A Hf atom (in Cl2Hf; bonded to 2 Cl, and to 2 O of the surface) of the adsorbed product of the step O-H* + O-HfCl3* → (O)2HfCl2* + HCl (earlier: HfCl4 binds at O-H and loses Cl as HCl) on hydroxylated (-111) face of monoclinic-phase HfO2 bearing 2.3 terminal and 2.3 bridging OH groups per square nanometer (at a coverage of 0.76/nm²) was studied in HSE06 ΔSCF on r2SCAN+rVV10 geometries (remark: its lab check passed, but had no case like this; the product may have lower forms; less sure for a transition metal in a compound), where its Hf 4f7/2 core-level shift with respect to the substrate line equals 0.45 eV.
The 6 non-hydroxyl O atoms (those within 4 Å of the defect) at interstitial H (charge +1; as a hydroxyl; nearest metals Zn at 2.6 Å, Zn at 2.6 Å and In at 3.1 Å) in amorphous InGaZnO4 with a low mass density of 4.75 g cm⁻³ was studied in r2SCAN (remark: not checked against measurements; a learned potential made the glass; without the cell's charged background, about 0.2 eV higher per unit of positive charge), where its average O 1s XPS binding-energy shift (initial-state approximation, referenced to the same atoms without the defect) equals 0.20 eV.
Within LAK + Boltzmann transport with a constant relaxation time, orthorhombic CdSrGe (space group Pnma) (r²SCAN geometry, b < a < c setting) (remark: the same calculation in r2SCAN missed its lab check on Hall coefficients for a constant mean free path; its Fermi surface is small, so slight doping could change this greatly; the mean Hall coefficient's sign depends on the scattering that is assumed) is found to have an ordinary low-field Hall coefficient RH for B ∥ a at 295 K (negative for electrons) of 143 ×10⁻¹⁰ m³/C, an initial slope dρ_H/dB of the ordinary Hall resistivity for B ∥ b at 295 K (negative if electron-like) of 113 ×10⁻¹⁰ m³/C, an ordinary Hall resistivity per unit field ρH/B at 295 K for weak B along c (negative for electron-like conduction) of 198 ×10⁻¹⁰ m³/C and an orientationally averaged weak-field ordinary Hall coefficient at 295 K of 151 ×10⁻¹⁰ m³/C.
gaseous GaMe(nBu) (name: butyl(methyl)gallium) was studied in ωB97M-V//ωB97X-D3(BJ), where its ΔE_relax (cation, neutral geometry → cation geometry) equals -1.17 eV and its anion relaxation energy (E_relaxed − E_neutral geometry) equals -0.46 eV.